Simulation summary

When cubic ScPdZnSn [F$\bar{4}$3m] is calculated with HSE06, the lowest optical phonon at the zone centre (negative if imaginary) is 95.44 cm⁻¹.
We ran PET-OMat-S (machine-learned potential) on rhombohedral La$_2$PdTe [R$\bar{3}$m] and found that its lowest optical phonon at the zone centre (negative if imaginary) is 60.95 cm⁻¹.